Computed values

At the r²SCAN level, N on O's site near the interface of amorphous HfO2 on amorphous InGaZn4O7 (0.7 Å into the amorphous HfO2 from interface 2, at a site bonded to 3 Hf) (remark: one site in one model; one charge is only metastable; not converged with the cell's size; the same calculation in HSE06 missed its lab check) shows a transition level above valence band of amorphous InGaZn4O7 (+1/0) of 1.46 eV.
At the HISS level, interstitial O near the interface of amorphous Al2O3 on amorphous InGaZn4O7 (4.4 Å into the amorphous Al2O3 from interface 1, bonded to 3 Al at charge +2, bonded to 4 Al at charge -2) (remark: one site in one model; the glass itself may hold the carrier; includes a wider rearrangement of the stack; the defect moves or rebonds away from this site; not converged with the cell's size; its depth differs with its charge; the same calculation in HSE06 missed its lab check) shows a transition level above valence band of amorphous InGaZn4O7 (+2/+1) of 0.85 eV.